Calculated properties

## cubic gallium arsenide, Ir_Ga center, charge +1, spin 1/2, about C3v symmetry, nucleus: As with 1 Ir at 2.40 Å and 3 Ga at 2.48 Å, 2.4 Å from the atom with the most spin
HSE06 results
remark: sensitive to the k-mesh; rough, as it's sensitive to the k-mesh
quadrupole coupling eQVzz/h of ⁷⁵As: -19.2 MHz
field-gradient asymmetry η: 0.00